DFT-r2SCAN predicts that CuInSi2P4 in #82 has a net magnetic moment of 0.00 μB/atom.
r²SCAN+rVV10 predicts that C11b molybdenum disilicide has a net magnetic moment of 0.00 μB/atom.
DFT-PBEsol predicts that AcPt2Be2C in #139 has a formation energy of -0.52 eV/atom.
DFT-HSE06 predicts that Sc(CN2)F in #127 (remark: without LO-TO splitting) has a highest zone-center phonon frequency of 2093 cm-1.
r²SCAN+rVV10 gives TlLu(SO4)2 in #12 a density of 4.99 g/cm³, an energy above competing phases of 26 meV/atom and a cohesive energy of 5.05 eV/atom.
DFT-r2SCAN predicts that calcium thioaluminate in #82 has a volume of 23.1 Å³/atom.
PBEsol, quasi-harmonic to first order predicts that cubic yttrium hydride oxide in #216 has a mean linear thermal expansion at 300 K by PBEsol of 8.7 10⁻⁶/K, a mean linear thermal expansion from 300 to 1000 K by PBEsol of 11.1 10⁻⁶/K and a mean Grüneisen parameter at 300 K by PBEsol of 1.57.
DFT-r2SCAN predicts that Sn3O2F2 in P-421c has a volume of 22.0 Å³/atom.